Computed values

Task: estimate the DFT (r2SCAN) result for the recoil ejection of HfS from the surface of monoclinic HfO2(-111), initially bare, with O replaced by S at 3.1 per nm² (collective outward-normal kick to HfS including bridging ligands, 4 Hf-O, 1 Hf-S and 1 S-Hf surface bonds, Hf 1.48 Å below the highest atom, 1.31 nm² cell, 0 K) (remark: not checked against measurements).
Answer: energy to remove a neutral HfS fragment to infinity without any relaxation 17.65 eV